Formula; System; Functional; Remark; Result
β-Si₃N₄; antisite Si on the N sublattice next to H in an interstitial position (Si_N–Hᵢ), on the N site with 3 Si neighbours at a mean 1.74 Å, net spin 1 μB at charge -1 and 0 μB at charge -2, in a metastable form at charge -1; HISS; "one charge is never the lowest (negative U); the pair isn't bound at some charges"; "generalized coordinate change ΔQ, charge states -1/-2 3.07 amu^½ Å; largest shift in atomic position between the relaxed -1 and -2 charge states 0.45 Å"
rutile (TiO₂); Ti-site Cu (CuTi), net spin 4 μB at charge +1 and 3 μB at charge 0; HISS; "the same atoms are lower as another defect; depends on the cell's size"; "generalized coordinate change ΔQ, charge states +1/0 3.02 amu^½ Å; largest shift in atomic position between the relaxed +1 and 0 charge states 0.23 Å"